DFT results

NbFePbCaO6 (space group No. 146); r²SCAN+U (remark: with spin-orbit coupling); decomposition energy (negative if stable): 41 meV per atom
V3Ta2Si(11-20) slab (space group No. 194); DFT (r2SCAN); E_vac − EF: 3.72 eV
VOF3 (space group No. 113); BSE on r²SCAN; oxygen K-edge XANES linear dichroic signal: 6.84 Mb; redshift of the first oxygen K-edge peak from the conduction band onset by the Bethe-Salpeter equation: 4.5 eV
CuHf (space group No. 129); r²SCAN+D4; ħω_p (largest principal component): 5.27 eV; ρ × λ: 11.4 10⁻¹⁶ Ω m²; ρλ along the best axis: 9.7 10⁻¹⁶ Ω m²; resistivity–mean free path product along the least favorable axis: 17.5 10⁻¹⁶ Ω m²
Lu3As2Se (space group No. 71); r²SCAN+rVV10; E_f: -1.82 eV/atom
Ga4Ge3SiO8N4 (space group P2), temperature: 300, bands: hse06, carriers: electrons, doping: 19; AMSET (r²SCAN's bands fitted to HSE06's, with spin-orbit coupling); electron mobility at 300 K (AMSET): 410 cm²/(V s); electron drift mobility along the second-best axis at T = 300 K from AMSET: 428 cm²/(V s); ratio of POP to total scattering rate for electrons in the pristine crystal at T = 300 K: 91 %; 1/τ_POP (electrons, pure crystal, 300 K): 13.5 per ps; electron drift mobility μ computed using AMSET at a carrier density of 10¹⁹ cm⁻³ and 300 K: 178 cm²/(V s); σ (AMSET, ne = 10¹⁹ cm⁻³, T = 300 K): 286 S/cm
NiTi2 (space group No. 227); DFT (r2SCAN); density: 5.78 g/cm^3; decomposition energy (negative if stable): -10 meV per atom; atomisation energy per atom: 4.95 eV/atom; density of states at the Fermi energy: 1.07 per eV per atom
B2O3 (space group Aea2); DFT (r2SCAN); total magnetic moment per atom: 0.00 μB per atom
MoVKO6 (space group No. 8); DFT (r2SCAN); clamped-ion permittivity ε∞ computed with the r2SCAN functional: 4.00
Co2Mn3 (space group No. 139); DFT (r2SCAN); total magnetic moment per atom: 0.00 μB per atom
Si3As4 (space group No. 11), temperature: 300; hybrid DFT (HSE06); maximum directional lattice thermal conductivity κ_lat at T = 300 K (BTE with HSE06 force constants): 32.82 W/m-K; mean lattice contribution to the thermal conductivity at 300 K with all elements monoisotopic (Boltzmann equation, HSE06): 14.75 W/m-K; relative contribution of four-phonon processes to the scattering of heat-carrying modes at 300 K, from the Boltzmann transport equation with HSE06: 8.9 %; mean free path above which phonons carry half of the heat at 300 K (Boltzmann transport, HSE06): 129.6 nm; a-axis lattice thermal conductivity at 300 K (BTE, HSE06): 7.72 W/m-K; b-axis lattice thermal conductivity at 300 K (HSE06, phonon BTE): 32.82 W/m-K
Ti3N5 (space group P4/nmm); DFT (r2SCAN); volume: 10.5 A^3/atom
V7InO18 (space group No. 2); r²SCAN+U; calculated band-gap energy: 0.89 eV
ZrBa4Sb4 (space group No. 2); DFT (r2SCAN); shear modulus: 11 GPa; Young's modulus (Y): 29 GPa
MgLa2NS2 (space group No. 164); r²SCAN+rVV10; photon-energy span of the hyperbolic band: 0.66 eV; C* value in CIELAB colour space: 15; CIELAB L*: 43; a* (+ red, − green): 12; CIELAB yellow-blue coordinate b*: -10; minimum ħω_p over polarizations: 0.97 eV
RhIrO4 (space group Cmmm); DFT (r2SCAN); density: 9.46 g/cm^3; decomposition energy (negative if stable): -9 meV per atom; atomisation energy per atom: 4.97 eV/atom; density of states at the Fermi energy: 0.40 per eV per atom